Computed values

Formula & Symmetry & Functional & Result \\
\hline
Sc$_5$Se$_2$ & C2/c & r²SCAN & Im ε$_{inter}$ at ħω = 0.5 eV 54; Im ε$_{inter}$ at ħω = 0.75 eV 37; Im ε$_{inter}$ at ħω = 1 eV 26; Im ε$_{inter}$ at ħω = 1.25 eV 21; Im ε$_{inter}$ at ħω = 1.5 eV 16; Im ε$_{inter}$ at ħω = 2 eV 12 \\
KSeO$_2$F & P2$_1$/m & r²SCAN & EFG tensor eigenvalue V$_{zz}$ for O 12.3 ×10²¹ V/m²; quadrupole asymmetry parameter for oxygen 0.49; O NQCC (absolute value) 7.60 MHz; highest O NQR frequency 2.18 MHz; EFG tensor eigenvalue V$_{zz}$ for F 15.7 ×10²¹ V/m²; quadrupole asymmetry parameter for fluorine 0.02 \\
C$_2$H$_4$O$_2$ & Pna2$_1$ & r²SCAN+rVV10 & elastic stiffness constant C$_{44}$ 6.1 GPa; elastic stiffness constant C$_{55}$ 9.4 GPa; elastic stiffness constant C$_{66}$ 6.3 GPa \\
YbTe$_2$ & P4/nmm & r²SCAN+rVV10 & logarithmic derivative of the magnetic moment with respect to volume 0.17; modulus of hydrostatic compression 47.1 GPa \\